LDA predicts that Ba2ZrTiO6 in P4/mmm (remark: without LO-TO splitting) has a top optical phonon of 727 cm⁻¹.
PBE predicts that EuZnAlP2 in #8 has a largest spin moment on one atom of 6.543 μB and an energy relative to the P21/m order of -0.400 meV/atom.
r2SCAN predicts that WMoP2I2 in #187 (remark: doubtful: it includes the strain energy of another functional's geometry) has an energy of formation of 0.24 eV per atom.
PBEsol predicts that PbTiS3 in #221 has a volume of 20.8 Å³ per atom.